Computed values

L12 Ru₃Nb (No. 221), -2.4% biaxial strain in the (001) plane, other dimensions held / DFT-PBEsol / theoretical energy band gap 0.00 eV; vs experimental value: unstrained Ru3Nb (phase not stated): band gap 0 eV (a metal, no gap)